- ZnO (zinc oxide), Li<sub>Zn</sub>-Li<sub>Zn</sub> associate, charge -1, spin 1/2, about C1 symmetry, nucleus: Zn with 4 O at 1.95 to 1.98 Å, 1.98 Å from the atom with the most spin: DD-PBE0 on HSE06 geometries quadrupole coupling eQVzz/h of ⁶⁷Zn 11.3 MHz, net spin on the atom (in its Voronoi cell) 0.007 electrons